Calculated properties

| crystal | case | theory | remark | result |
|---|---|---|---|---|
| shorted MIM structure with VN(001) plates and a (001)-oriented P4mm KNbO3 insulator | 16 cation planes thick, ending in NbO2 below and KO above, rock-salt VN strained to fit the film, started as one domain, polarized toward the top interface, polarity named as it started, planes counted from the interface that the polarization points away from | r2SCAN+rVV10 | not checked against measurements; the film split into two opposed domains, so its polarization and field are only means | out-of-plane polar displacement of cations relative to anions in cation layer 1 0.27 Å; out-of-plane polar displacement of cations relative to anions in cation layer 2 0.15 Å; out-of-plane polar displacement of cations relative to anions in cation layer 3 0.19 Å; out-of-plane polar displacement of cations relative to anions in cation layer 4 0.10 Å; out-of-plane polar displacement of cations relative to anions in cation layer 5 0.13 Å; out-of-plane polar displacement of cations relative to anions in cation layer 6 0.07 Å |
| gaseous NbMe3 | name: trimethylniobium | G0W0@ωB97X-D3(BJ)//ωB97X-D3(BJ) | not checked against measurements | binding energy of occupied level 1, counted from the highest, with levels of like energy grouped 7.0 eV; binding energy of occupied level 2, counted from the highest, with levels of like energy grouped 7.4 eV; binding energy of occupied level 3, counted from the highest, with levels of like energy grouped 9.5 eV; binding energy of occupied level 4, counted from the highest, with levels of like energy grouped 9.7 eV; binding energy of occupied level 5, counted from the highest, with levels of like energy grouped 10.5 eV; binding energy of occupied level 6, counted from the highest, with levels of like energy grouped 13.5 eV |
| gas-phase formation of AlCl3 and CH4 from Al(CH3)Cl2 and HCl by protonolysis | - | transition-state theory with Eckart tunneling on ωB97M-V//ωB97X-D3(BJ) | this method missed its lab check on rates | log10(k∞/cm³ molecule⁻¹ s⁻¹) at 100 °C -16.0; log10(k∞/cm³ molecule⁻¹ s⁻¹) at 200 °C -15.5; log10(k∞/cm³ molecule⁻¹ s⁻¹) at 300 °C -15.1; log10(k∞/cm³ molecule⁻¹ s⁻¹) at 400 °C -14.8 |
| amorphous indium gallium zinc oxide with an atomic ratio of In:Ga:Zn = 3:1:2 | O atom (neighbours In at 2.09 Å (which has 6 O), Zn at 2.15 Å (5 O), In at 2.21 Å (6 O), In at 2.29 Å (6 O)), defect-free, quenched sample 7, 1 eV broadening, energy scale calibrated to ZnO's measured peak | r2SCAN with half a core hole | such values missed their lab check; a learned potential made the glass | O K-edge absorption threshold (taken at a cross-section of 0.25 Mb) 531.17 eV; spectral centroid Ec of the oxygen K-edge absorption in the range 528 to 548 eV 538.34 eV; O K-edge NEXAFS peak position (1st of 3) 533.7 eV; position of the 2nd of 3 oxygen K-edge absorption peaks 537.5 eV; energy of the 3rd of 3 absorption maxima at the oxygen K edge 539.7 eV |
| short-circuited Pd(001)/PbZr0.5Ti0.5O3(001)/Pd(001) capacitor with a tetragonal P4mm film | 17 cation planes thick, ending in (Zr,Ti)O2, ordered alloy, fcc Pd strained to fit the film, abrupt single-domain model, at the interface that the polarization points toward | r2SCAN+rVV10 | not checked against measurements | areal number density of film Ti to electrode Pd contacts 12.6 per nm²; minimum Ti(film)–Pd(electrode) interatomic distance d_min 2.84 Å; ⟨d⟩ of Ti(film)–Pd(electrode) contacts 2.84 Å |
| α-gallium nitride | arsenic–calcium complex (AsN–CaGa), charge 0, spin 1/2, about C3v symmetry, nucleus: Ga with 4 N at 1.94 to 1.95 Å, 4.52 Å from the atom with the most spin, mean of 6 alike | PBEsol on HSE06 geometries | the isotropic part lacks core polarization | ⁶⁹Ga isotropic hyperfine coupling -4.81 MHz; anisotropic part (A∥ − a_iso)/2 of the ⁶⁹Ga hyperfine interaction 1.30 MHz |
| amorphous InGaZnO4 of low density (4.75 g/cm³) | Zn atom (neighbours O at 1.94, 1.94 and 2.03 Å; H at 1.62 Å; nearest metal Ga at 2.84 Å; 1.62 Å from the defect) at an O vacancy holding one H (charge -1; as H on metal; the missing O was bonded to 3 In; nearest metals In at 1.7 Å, In at 1.7 Å, In at 2.2 Å, Zn at 3.1 Å and Zn at 3.3 Å) | LAK ΔSCF on r2SCAN geometries | not checked against measurements; a learned potential made the glass; it may ionize in a larger cell; metals trap two of the electrons, and in HSE06 such forms are almost never as stable as charge +1; without the cell's charged background, about 0.2 eV higher per unit of positive charge | Zn 2p core-level binding energy shift relative to the Zn average in the defect-free film -0.02 eV |
| ZnTe (F-43m) with I on 1.56% of the Te sites (2.8×10²⁰ cm⁻³) | periodic array of neutral dopants, at the undoped r2SCAN+rVV10 lattice, no spin-orbit coupling | TASK on r2SCAN geometries | the same calculation in HSE06 missed its lab check; the sampled k-points may miss some valleys | absorption-edge blueshift for the pristine host with as many added electrons and a uniform compensating background 0.426 eV; optical mass of the pristine host at the same free-electron density with compensating jellium 0.250 m₀; unscreened Drude plasma energy with the dopants replaced by jellium at the same free-electron density 1.24 eV |
| GaSb (F-43m) with Se on 6.25% of the Sb sites (1.1×10²¹ cm⁻³) | periodic array of neutral dopants, at the undoped r2SCAN+rVV10 lattice, no spin-orbit coupling | LAK on r2SCAN geometries | not checked against measurements | number of conduction-band electrons per donor 1 |
| Ni-terminated δ-Ni2Si(100) (axes b < a < c) precovered with 2.9 CH2CHCH2 per nm² with adsorbed atomic Cl | 1.05 nm² cell | rev-vdW-DF2 | - | closest Cl(ads)–Ni(surf) contact 2.30 Å; closest Cl(ads)–Si(surf) contact 2.36 Å |
| monolayer of MoS2 to which 5.7 O per nm² have been added | recoil ejection of S from the surface, kick along the outward normal to the S atom, which has 2 S-Mo and 1 S-S bonds to the surface and lies 4.55 Å below the highest atom, 1.40 nm² cell at 0 K | r2SCAN molecular dynamics | not checked against measurements; it passes close to another atom | recoil energy threshold 6.62 eV; threshold recoil energy divided by the unrelaxed removal energy 1.35 |
| amorphous In-Zn-O with In:Zn = 1:2 | Zn atom (bonded to 4 O; 2.55 Å from the defect) at an O vacancy holding two H (charge 0; as two H on metals; the missing O was bonded to 2 In and 2 Zn; nearest metals Zn at 1.9 Å, In at 2.4 Å, Zn at 2.6 Å, In at 2.8 Å and Zn at 3.0 Å) | LAK on r2SCAN geometries | such values missed their lab check; a learned potential made the glass; the sign means little, as η is near 1 | C_Q (e²qQ/h) of ⁶⁷Zn -18.1 MHz |